{"compound": "HfO2", "space_group": "Pca21, no. 29", "system": "aluminum–silicon defect pair (Al_Hf–Si_Hf), charge 0, spin 1/2, about C1 symmetry, nucleus: O with 1 Al at 1.95 Å and 2 Hf at 2.25 to 2.41 Å, with the most spin", "method": "PBEsol on HSE06 geometries", "remark": "a lower, rearranged state exists; the electron may be partly the host's own", "isotropic ¹⁷O hyperfine constant A_iso [MHz]": -27.3, "electron–nuclear dipolar coupling constant T for ¹⁷O (A∥ = A_iso + 2T) [MHz]": -90.0, "¹⁷O quadrupolar coupling constant CQ [MHz]": -8.18, "integrated spin magnetization in the atom's Voronoi volume [electrons]": 0.588}